the second intermediate in the aqueous cleavage of the Si-O bond of Si(OH)3-OZr(OH)3 (a cluster model of a silicate of Zr) by HF2⁻, 3 further explicit waters, etchant at 1 mol/L, associative path; at this point: adduct / B3LYP-D4/C-PCM / Si-O distance (bond to the leaving group): 1.816 Å / Si-F distance (new bond): 1.730 Å / angle between the new bond and the bond to the leaving group: 176 degrees
INT2 for Si–O bond cleavage in Si(OSiH₃)F₂-OSiH₃ (SiO₂ cluster model) by aqueous H₂F₃⁻, 3 further explicit waters, etchant at 1 mol/L, associative path; at this point: adduct / B3LYP-D4/C-PCM / Si-O distance (bond to the leaving group): 1.803 Å
second transition state in the aqueous cleavage of the Si-O bond of Si(OCH3)2(CH2CH2CH3)-OCH3 by OH⁻, 3 further explicit waters, etchant at 1 mol/L, associative path; at this point: Si-O breaks and H transfer / B3LYP-D4/C-PCM / Si-O distance (bond to the leaving group): 2.415 Å / magnitude of the imaginary frequency: 147 cm-1
intermediate in the aqueous cleavage of the Si-O bond of Si(OH)3-OZr(OH)3 (a cluster model of a silicate of Zr) by H3PO4, 3 further explicit waters, etchant at 1 mol/L, associative path; at this point: adduct / B3LYP-D4/C-PCM / Si-O distance (bond to the leaving group): 1.821 Å
INT2 for Si–O bond cleavage in Si(OSiH₃)₂(OH)-OSiH₃ (SiO₂ cluster model) by aqueous H₂F₃⁻, 3 further explicit waters, etchant at 1 mol/L, associative path; at this point: adduct / B3LYP-D4/C-PCM / Si-O distance (bond to the leaving group): 1.904 Å / Si-F distance (new bond): 1.704 Å / angle between the new bond and the bond to the leaving group: 178 degrees
third transition state in the aqueous cleavage of the Si-O bond of Si(NH2)2(OH)-OSiH3 (a cluster model of silicon oxynitride) by water, 3 further explicit waters, in pure water, associative path; at this point: Si-O forms and H transfer / B3LYP-D4/C-PCM / Si-O distance (bond to the leaving group): 1.676 Å / magnitude of the imaginary frequency: 131 cm-1 / Si-O distance (forming bond): 2.429 Å / angle between the forming bond and the bond to the leaving group: 175 degrees
third transition state in the aqueous cleavage of the Si-O bond of Si(OPO(OH)2)(OSiH3)2-OSiH3 (a cluster model of SiO2) by water, 3 further explicit waters, in pure water, associative path; at this point: H transfer / B3LYP-D4/C-PCM / Si-O distance (bond to the leaving group): 1.834 Å / magnitude of the imaginary frequency: 544 cm-1
first intermediate in the aqueous cleavage of the Si-O bond of Si(OSi(OH)3)F2-OSi(OH)3 (a cluster model of SiO2) by HF, 3 further explicit waters, etchant at 1 mol/L, associative path; at this point: adduct / B3LYP-D4/C-PCM / Si-O distance (bond to the leaving group): 1.661 Å
2nd TS for Si-O cleavage with HF₂⁻(aq) as the etching species and the Si(OSiH₃)₃-OSiH₃ cluster standing in for SiO₂, 3 further explicit waters, etchant at 1 mol/L, associative path; at this point: H transfer / B3LYP-D4/C-PCM (remark: the vibrations don't confirm a saddle) / Si-O distance (bond to the leaving group): 1.855 Å / magnitude of the imaginary frequency: 29 cm-1
second intermediate in the aqueous cleavage of the Si-O bond of SiF2-O in the ring SiF2O(SiH2O)4 (a cluster model of SiO2) by water, 3 further explicit waters, in pure water, associative path; at this point: adduct / B3LYP-D4/C-PCM / Si-O distance (bond to the leaving group): 1.697 Å
the first transition state in the aqueous cleavage of the Si-O bond of Si(OH)2F-OSi(OH)3 (a cluster model of SiO2) by F⁻ with NH4⁺, 3 further explicit waters, etchant at 1 mol/L, its parts already together, associative path; at this point: Si-F forms / B3LYP-D4/C-PCM / Si-O distance (bond to the leaving group): 1.618 Å / magnitude of the imaginary frequency: 177 cm-1 / Si-F distance (forming bond): 2.322 Å / angle between the forming bond and the bond to the leaving group: 84 degrees
the transition state of the gas-phase reaction Si(OCH3)3(CH2CH2CH3) + Si(NH2)4 → Si(NH2)3(NHSi(OCH3)2(CH2CH2CH3)) + CH3OH, singlet path; second reactant: a molecular model of an amino group; surface modeled: silicon nitride / ωB97X-D3(BJ) / Si-O distance (breaking bond): 2.04 Å / Si-O Mayer bond order (breaking bond): 0.55 / H-N distance (breaking bond): 1.24 Å / H-N Mayer bond order (breaking bond): 0.47 / Si-N distance (forming bond): 1.86 Å / Si-N Mayer bond order (forming bond): 0.87
third transition state in the aqueous cleavage of the Si-O bond of Si(CH2SiH3)(OH)2-OSiH3 (a cluster model of a low-k film or a silane's monolayer) by HF2⁻, 3 further explicit waters, etchant at 1 mol/L, associative path; at this point: Si-O breaks and H transfer / B3LYP-D4/C-PCM / Si-O distance (bond to the leaving group): 2.319 Å / magnitude of the imaginary frequency: 122 cm-1
1st intermediate of aq. Si-O cleavage by HF (Si(OH)₃-OSiH₃, cluster model for SiO₂), 3 further explicit waters, etchant at 1 mol/L, associative path; at this point: adduct / B3LYP-D4/C-PCM / Si-O distance (bond to the leaving group): 1.668 Å / Si-F distance (new bond): 1.746 Å / angle between the new bond and the bond to the leaving group: 91 degrees
intermediate in the aqueous cleavage of the Si-O bond of Si(OH)3-OZr(OH)3 (a cluster model of a silicate of Zr) by F⁻, 3 further explicit waters, etchant at 1 mol/L, associative path; at this point: adduct / B3LYP-D4/C-PCM / Si-O distance (bond to the leaving group): 1.807 Å / Si-F distance (new bond): 1.733 Å / angle between the new bond and the bond to the leaving group: 177 degrees
the first intermediate in the aqueous cleavage of the Si-O bond of Si(OH)3-OSiF3 (a cluster model of SiO2) by water, 3 further explicit waters, in pure water, associative path; at this point: adduct / B3LYP-D4/C-PCM / Si-O distance (bond to the leaving group): 1.768 Å